DFT results

formula	case	theory	smallest bonded O–Mg distance [Å]	length of the longest oxygen–magnesium bond [Å]	substrate–adsorbate bond distance d(O–Zr) [Å]
bare MgO (100) substrate	surface O atom (bonded to 4 Mg, and to Zr of the adsorbate; 0.4 Å above the adsorbate-free surface's top heavy atom) beside intact adsorbed Zr(NMe2)4, adsorbate coverage of 0.71 per nm²	r2SCAN+rVV10	2.16	2.23	2.27